Simulation summary

When ZrPtGa<sub>2</sub> [Cmcm, No. 63] is calculated with DFT-r2SCAN, the interband ε<sub>2</sub> at 3 eV is 16 and the interband ε<sub>2</sub> at 5 eV is 12.